We ran r2SCAN+D4 on (C4H6O2)(Br2) in P21/c and found that its volume is 15 Å3/atom. We ran r2SCAN on NiCoGe in P63/mmc (nonmagnetic calculation) and found that its volume is 11 Å3/atom. When Tm4SiC2 in Cmcm is calculated with r2SCAN (remark: 4f moments left out), the net spin moment is 0.1 μ_B/atom. We ran HSEsol on CsCaBi in P-62m and found that its E_form is -0.6 eV atom⁻¹. We ran r2SCAN+U on CrU(PO4)2 in Cm and found that its E_form is -2.7 eV atom⁻¹. We ran r2SCAN on In2PdRh in P4/mmm and found that its density is 10.75 g/cm3, its energy above the convex hull of competing phases is 17 meV atom⁻¹, its cohesive energy is 4.11 eV atom⁻¹ and its electronic density of states at the Fermi level N(EF) is 0.49 per eV per atom. When cubic spinel Fe2CaO4 is calculated with r2SCAN, the volume is 12 Å3/atom. When OsHfSi in Ima2 is calculated with r2SCAN, the volume is 16 Å3/atom. When K2NbVN4 in Pmma is calculated with r2SCAN+rVV10, the net spin moment is 0.0 μ_B/atom. When Ruddlesden-Popper Al2La2SrO7 is calculated with r2SCAN, the E_form is -3.5 eV atom⁻¹. We ran r2SCAN+rVV10 on Fr2LiIrC6N6 in Fm-3m and found that its E_form is -0.3 eV atom⁻¹. When Cs3TiS4 in Pmm2 is calculated with PBEsol, the E_form is -1.3 eV atom⁻¹.